crystal; space group; system; functional; result
Cd4BeSe5; I-4; -; HSE; "calculated min. direct gap 1.92 eV; mass per unit volume 5.44 g cm⁻³; formation energy ΔEcp relative to the most competing phases 23 meV atom⁻¹"
Nb4SnC2; Cmcm, orthorhombic; -; r²SCAN; "shear modulus G 81 GPa; elastic modulus 215 GPa"
AcSeBr; P21/c; -; r2SCAN+rVV10; volume per atom 35 Å3/atom
ordered Mg0.25Cd0.75S; I-42m, tetragonal; temperature: 300; r²SCAN; κL along c at 300 K (r2SCAN-BTE) 7.94 W/m·K
Ho2V2C3; C2/m, monoclinic; -; r²SCAN; bulk elastic modulus 147 GPa
La3MoO6; R-3; -; r2SCAN+U with the gap of HSE06, with independent particles; "film k at 248 nm 0.22; refractive index n of the film at 248 nm 2.60"
Ag2CuAsSe4(110) slab; I-4, tetragonal; -; r²SCAN; surface energy σ 0.3 J m⁻²
Sb2Te2S; R-3m, rhombohedral; -; TASK; TASK-calculated energy separation between the lowest direct gap and the fundamental gap 0.00 eV
MnBO3; C2/c, monoclinic; gap: G0W0, wavelength: 193, period: 100, width: 30, height: 150; Meep, on r2SCAN with the gap of VASP's G0W0 from r2SCAN; "WGP ER (λ = 193 nm) 32.1 dB; wire grid polarizer transmission (193 nm) 30 %"
IrTe6Cl3; R-3c, rhombohedral; -; HSE06+D3; calculated band gap Eg 1.7 eV
Rh2HfSi; Fm-3m, cubic; -; r²SCAN; net spin moment 0.0 μB/atom
Sc2RuCd; P4/mmm, tetragonal; -; r²SCAN; "product λ⟨ω²⟩ of EPC constant and mean square phonon frequency in r2SCAN, with any SOC correction 100 meV²; Allen–Dynes logarithmic average frequency 14.7 meV"